{"formula": "BiSe2 (bismuth diselenide)", "sg": "#12", "xc": "rev-vdW-DF2", "calculated smallest direct gap [eV]": 0.652}